Computed values

| formula | space group | system | functional | remark | result |
|---|---|---|---|---|---|
| Cs2BaI4 | C2/m, No. 12 | (100) slab, 13.4 Å film | HSE12 | doubtful: it includes the strain energy of another functional's geometry | surface energy σ 0.07 J m⁻² |
| VMo2C2 | R-3m, No. 166 | (11-20) slab, 5.9 Å film | LDA | - | electron work function 4.50 eV |